- orthorhombic ZrVCo$_{2}$Si$_{2}$ [Pmn2$_{1}$, no. 31]: MACE-MPA-0 (machine-learned potential) shear modulus (Hill average) 80.69 GPa, Young's modulus (Hill average) 211.3 GPa, highest zone-centre vibration of the computed cell 401.4 cm⁻¹, Poisson's ratio (Hill average) 0.309, longitudinal speed of sound in a polycrystal 6.721 km/s, transverse speed of sound in a polycrystal 3.534 km/s
- GaVC2 [P63mc]: PBEsol shear modulus (Hill average) 56.70 GPa, Young's modulus (Hill average) 153.3 GPa, elastic constant C11 291.0 GPa, elastic constant C12 165.2 GPa, elastic constant C13 116.3 GPa